DFT results

Co2Pd [P4/mmm], on the lattice of Co2Cu by PBEsol → magnetic moment 1.28 μB/atom
ScGeSbTe₄ [R3m] by r²SCAN+rVV10 (remark: doubtful) → density of states within about 0.2 eV of the Fermi level 0.053 states/eV per atom